Computed values

Compound; Case; Theory; Remark; ΔG° at 25 °C [kJ/mol]
aqueous conversion of [V(C6H5O7)(H2O)3] (octahedral, triplet, ligand bound by 1 alcohol O and 2 carboxyl O, protonated at carboxyl O) to [V(C6H5O7)(H2O)4] (capped trigonal prismatic, triplet, ligand bound by 1 alcohol O and 2 carboxyl O, protonated at carboxyl O); "balanced by liquid water; ligand, in any protonation state: citrate"; r2SCAN-D4/SMD//B3LYP-D4 with no outer waters; not checked against measurements; 28.8
the aqueous conversion of [Zn(C7H3NO4)(H2O)4] (octahedral, singlet, ligand bound by 1 carboxyl O and 1 ring N) to [Zn(C7H3NO4)(H2O)3] (trigonal bipyramidal, singlet, ligand bound by 1 carboxyl O and 1 ring N); "balanced by liquid water; ligand, in any protonation state: dipicolinate"; r2SCAN-D4/SMD//B3LYP-D4 with no outer waters; not checked against measurements; 1.2
the aqueous conversion of [B(H2PO4)2(OH)(H2O)] (tetrahedral, singlet, ligand bound by 2 phosphoryl O, protonated at phosphoryl O ×4) to [B(H2PO4)2(OH)] (trigonal planar, singlet, ligand bound by 2 phosphoryl O, protonated at phosphoryl O ×4); "balanced by liquid water; ligand, in any protonation state: phosphate"; r2SCAN-D4/SMD//B3LYP-D4 with no outer waters; not checked against measurements; 9.2
the aqueous conversion of [Te(C2HO4)(OH)3] (seesaw, singlet, ligand bound by 1 carboxyl O, protonated at carboxyl O) to [Te(C2O4)(OH)2] (seesaw, singlet, ligand bound by 2 carboxyl O); "balanced by liquid water; ligand, in any protonation state: oxalate"; LC-ωPBE-D3(BJ)/SMD//B3LYP-D4 with no outer waters; not checked against measurements; 1.3
aqueous conversion of [Sn(NH2OH)(H2O)4]²⁺ (roughly square pyramidal, singlet, ligand bound by 1 O on N, protonated at amine N) to [Sn(NH2OH)(H2O)5]²⁺ (pentagonal pyramidal, singlet, ligand bound by 1 O on N, protonated at amine N); "balanced by liquid water; ligand, in any protonation state: hydroxylamine"; PBE0-D3(BJ)/SMD//B3LYP-D4 with no outer waters; not checked against measurements; 7.5
aqueous conversion of [Bi(C5H7O2)(OH)(H2O)2]⁺ (square pyramidal, singlet, ligand bound by 2 carbonyl O) to [Bi(C5H7O2)(OH)(H2O)3]⁺ (pentagonal pyramidal, singlet, ligand bound by 2 carbonyl O); "balanced by liquid water; ligand, in any protonation state: acetylacetonate"; ωB97M-V/SMD//B3LYP-D4 with 12 explicit outer waters and a learned potential's vibrations; "not checked against measurements; unsure by about 10 kJ/mol"; 15.0
aqueous conversion of [Cu(C6H8N3O2)(H2O)4]⁺ (octahedral, doublet, ligand bound by 1 amine N and 1 ring N, protonated at ring N) to [Cu(C6H8N3O2)(H2O)2]⁺ (square pyramidal, doublet, ligand bound by 1 amine N, 1 carboxyl O and 1 ring N, protonated at ring N); "balanced by liquid water; ligand, in any protonation state: L-histidinate"; LC-ωPBE-D3(BJ)/SMD//B3LYP-D4 with no outer waters; not checked against measurements; -14.1
the aqueous conversion of [Cr(C2H6NO)(H2O)4]²⁺ (octahedral, quartet, ligand bound by 1 alcohol O and 1 amine N) to [Cr(C2H7NO)(OH)(H2O)3]²⁺ (octahedral, quartet, ligand bound by 1 alcohol OH and 1 amine N, protonated at coordinated alcohol O); "balanced by liquid water; ligand, in any protonation state: ethanolamine"; ωB97M-V/SMD//B3LYP-D4 with no outer waters; not checked against measurements; 5.0